Calculated properties

HISS predicts that YMo6Se8 (yttrium molybdenum selenide) [#148] has a DOS near E_F (about ±0.4 eV) of 0.261 states/eV per atom.

mBEEF gives an Al2SiTe(110) slab [#122] (14.7 Å film) an ionization potential of 5.38 eV.

TM gives the (010) surface of NiCu2Sn4 [C2/m] (10.3 Å film) (remark: doubtful: it includes the strain energy of another functional's geometry) a γ_surf of 1.13 J m⁻².

DFT (LDA) predicts that a (11-20) slab of Zr3Ta2AlC2 (zirconium tantalum aluminum carbide) [#156] (4.7 Å film) has a DOS near E_F (about ±0.2 eV) of 0.942 states/eV per atom.

MS-PBEl predicts that the (100) surface of YSc2N3 [P4/nmm] (8.2 Å film) (remark: doubtful: it includes the strain energy of another functional's geometry) has a γ_surf of 2.46 J m⁻².

hybrid DFT (HSE06) predicts that neutral antisite Hf on the Ti sublattice in Hf3NbTi2C6 (hafnium niobium titanium carbide) [#12] (24-atom cell, from the pure elements) (remark: doubtful: it includes the strain energy of another functional's geometry) has a formation enthalpy of -0.09 eV.

DFT-PBEsol gives the (010) surface of GaAlS2Se [Cm] (11.2 Å film) a γ_surf of 0.39 J m⁻².

HSEsol+SOC predicts that an intermetallic MgZrCo2(110) slab [#225] (8.6 Å film) (remark: doubtful: it includes the strain energy of another functional's geometry) has a γ_surf of 2.40 J m⁻².